Calculated properties

cyclo[CCHCHCHCH] adsorbed on Rh(111) precovered with 3.0 I per nm², supercell area of 1.01 nm²; rev-vdW-DF2; minimum adsorbate–surface C–Rh distance 2.06 Å; longest C-C bond length in the adsorbate 1.48 Å; d_C–H of the adsorbed species 1.09 Å